Simulation summary

Within ωB97M-V//r2SCAN+rVV10, the etch step (*O)2Si(OH)2 + HF(g) → (*O)SiF(OH)2 + *OH (HF breaking the Si-O back bond) on amorphous SiO2 with an OH coverage of 4.1 nm⁻² (reactant-state bonds at one Si centre: r(Si–O) = 1.60/1.63/1.64/1.64 Å, cell area = 1.45 nm²) (remark: not checked against measurements; one patch of a glass that a learned potential made; one site of one small amorphous model; the surface is metastable, as it has a lower form) is found to have a binding energy of the reactant on the surface before reaction (negative if bound) of -0.64 eV. Within HSE06-D3(BJ)//r2SCAN+rVV10 with a ωB97M-V cluster correction, the reaction Si-H* + AlMe2(OiPr) → Si-Me* + AlHMe(OiPr) (ligand's swap with surface hydrogen) on Si(100)-(2×1), with one H on each dimer atom (1.18 nm² cell) (remark: not checked against measurements) is found to have a reactant Ead (negative for exothermic adsorption) of -0.61 eV, an energy of reaction ΔEr (reactants and products both separated) of -0.02 eV, a ΔE_rxn from separated reactants to products still adsorbed on the surface of -0.43 eV and a ΔE_des (gaseous product) of 0.41 eV.